{"compound": "BSi₂As", "space_group": "I4̄2d", "system": "biaxially strained by +0.75% in the (001) plane", "method": "MACE-MPA-0 (machine-learned potential)", "V/N [Å³ per atom]": 16.3}